Computed values

| Compound | Symmetry | Theory | CBM effective mass [m_e] |
|---|---|---|---|
| SrAg2S2 | P-3m1, trigonal | r²SCAN | 0.19 |